Simulation summary

Calculations on an isolated neutral Ca–Os atom pair (lowest electronic state found, relative to the separated-atom limit) with scalar-relativistic MP2 (remark: not checked against measurements; lacks spin-orbit coupling, which matters here) yield an interatomic potential energy U(r) at r = 1 Å of 136.4 eV, an interatomic potential energy U(r) at r = 1.1 Å of 83.98 eV, an interatomic potential energy U(r) at r = 1.2 Å of 51.62 eV, an interatomic potential energy U(r) at r = 1.3 Å of 31.12 eV, an interatomic potential energy U(r) at r = 1.8 Å of 1.485 eV and an interatomic potential energy U(r) at r = 2.2 Å of -0.275 eV. With scalar-relativistic ωB97M-V, we obtain for an isolated pair of neutral Na and Xe atoms (lowest electronic state found, relative to the separate atoms) (remark: not checked against measurements) an interatomic potential energy U(r) at r = 1.2 Å of 51.29 eV, an interatomic potential energy U(r) at r = 1.3 Å of 37.06 eV, an interatomic potential energy U(r) at r = 1.4 Å of 27.24 eV, an interatomic potential energy U(r) at r = 1.5 Å of 20.12 eV, an interatomic potential energy U(r) at r = 1.6 Å of 14.83 eV and an interatomic potential energy U(r) at r = 1.8 Å of 7.943 eV. With scalar-relativistic ωB97M-V, we obtain for an isolated pair of neutral V and Ge atoms (lowest electronic state found, relative to the separate atoms) (remark: not checked against measurements) an interatomic potential energy U(r) at r = 0.25 Å of 7938.5 eV, an interatomic potential energy U(r) at r = 0.3 Å of 5152.3 eV, an interatomic potential energy U(r) at r = 0.35 Å of 3539.1 eV, an interatomic potential energy U(r) at r = 0.4 Å of 2508.6 eV, an interatomic potential energy U(r) at r = 0.45 Å of 1739.9 eV and an interatomic potential energy U(r) at r = 0.5 Å of 1232.8 eV. With scalar-relativistic ωB97M-V, we obtain for an isolated neutral Ti–Re atom pair (lowest electronic state found, relative to the separated-atom limit) (remark: not checked against measurements) an interatomic potential energy U(r) at r = 0.3 Å of 9247.7 eV, an interatomic potential energy U(r) at r = 0.35 Å of 6175.6 eV, an interatomic potential energy U(r) at r = 0.4 Å of 4219.1 eV, an interatomic potential energy U(r) at r = 0.45 Å of 2947.2 eV, an interatomic potential energy U(r) at r = 0.5 Å of 2112.1 eV and an interatomic potential energy U(r) at r = 0.6 Å of 1154.8 eV. With scalar-relativistic PBE0, we obtain for an isolated pair of neutral H and Ge atoms (lowest electronic state found, relative to the separate atoms) (remark: not checked against measurements) an interatomic potential energy U(r) at r = 1.2 Å of -0.912 eV and an interatomic potential energy U(r) at r = 1.3 Å of -1.940 eV. With scalar-relativistic MP2, we obtain for an isolated neutral Sr–Ba atom pair (lowest electronic state found, relative to the separated-atom limit) (remark: not checked against measurements; less sure, as one determinant describes the pair poorly) an interatomic potential energy U(r) at r = 2.4 Å of 4.275 eV, an interatomic potential energy U(r) at r = 2.6 Å of 2.997 eV, an interatomic potential energy U(r) at r = 2.8 Å of 2.286 eV, an interatomic potential energy U(r) at r = 3 Å of 1.883 eV and an interatomic potential energy U(r) at r = 3.75 Å of 0.717 eV. With scalar-relativistic Hartree-Fock, we obtain for an isolated neutral Ti–Ir atom pair (lowest electronic state found, relative to the separated-atom limit) (remark: not checked against measurements) an interatomic potential energy U(r) at r = 0.3 Å of 9498.2 eV, an interatomic potential energy U(r) at r = 0.35 Å of 6355.0 eV, an interatomic potential energy U(r) at r = 0.4 Å of 4348.7 eV, an interatomic potential energy U(r) at r = 0.45 Å of 3048.7 eV, an interatomic potential energy U(r) at r = 0.5 Å of 2195.8 eV and an interatomic potential energy U(r) at r = 0.6 Å of 1212.0 eV. Calculations on the Cl + Cl system (two neutral atoms in free space) (lowest electronic state found, relative to the separated-atom limit) with scalar-relativistic Hartree-Fock (remark: not checked against measurements) yield an interatomic potential energy U(r) at r = 0.15 Å of 10267.9 eV, an interatomic potential energy U(r) at r = 0.2 Å of 5899.9 eV, an interatomic potential energy U(r) at r = 0.25 Å of 3734.2 eV, an interatomic potential energy U(r) at r = 0.3 Å of 2573.6 eV, an interatomic potential energy U(r) at r = 0.35 Å of 1831.6 eV and an interatomic potential energy U(r) at r = 0.4 Å of 1298.0 eV. Calculations on an isolated pair of neutral Ga and W atoms (lowest electronic state found, relative to the separate atoms) with scalar-relativistic Hartree-Fock (remark: not checked against measurements; lacks spin-orbit coupling, which matters here) yield an interatomic potential energy U(r) at r = 1.6 Å of 15.08 eV, an interatomic potential energy U(r) at r = 1.8 Å of 6.762 eV, an interatomic potential energy U(r) at r = 2 Å of 2.848 eV, an interatomic potential energy U(r) at r = 2.2 Å of 0.956 eV and an interatomic potential energy U(r) at r = 2.4 Å of 0.096 eV. Calculations on an isolated neutral Be–Ag atom pair (lowest electronic state found, relative to the separated-atom limit) with scalar-relativistic r2SCAN (remark: not checked against measurements) yield an interatomic potential energy U(r) at r = 0.125 Å of 8637.8 eV, an interatomic potential energy U(r) at r = 0.15 Å of 6267.9 eV, an interatomic potential energy U(r) at r = 0.2 Å of 3708.8 eV, an interatomic potential energy U(r) at r = 0.25 Å of 2385.2 eV, an interatomic potential energy U(r) at r = 0.3 Å of 1580.9 eV and an interatomic potential energy U(r) at r = 0.35 Å of 1077.6 eV. With scalar-relativistic Hartree-Fock, we obtain for an isolated neutral Cu–Ga atom pair (lowest electronic state found, relative to the separated-atom limit) (remark: not checked against measurements) an interatomic potential energy U(r) at r = 0.6 Å of 771.4 eV, an interatomic potential energy U(r) at r = 0.7 Å of 452.8 eV, an interatomic potential energy U(r) at r = 0.8 Å of 268.8 eV, an interatomic potential energy U(r) at r = 0.9 Å of 164.4 eV, an interatomic potential energy U(r) at r = 1 Å of 99.08 eV and an interatomic potential energy U(r) at r = 1.1 Å of 60.26 eV. Calculations on the Zn + Zn system (two neutral atoms in free space) (lowest electronic state found, relative to the separated-atom limit) with scalar-relativistic r2SCAN (remark: not checked against measurements) yield an interatomic potential energy U(r) at r = 0.25 Å of 9305.8 eV, an interatomic potential energy U(r) at r = 0.3 Å of 6078.7 eV, an interatomic potential energy U(r) at r = 0.35 Å of 4108.5 eV, an interatomic potential energy U(r) at r = 0.4 Å of 2764.1 eV, an interatomic potential energy U(r) at r = 0.45 Å of 1921.1 eV and an interatomic potential energy U(r) at r = 0.5 Å of 1381.6 eV.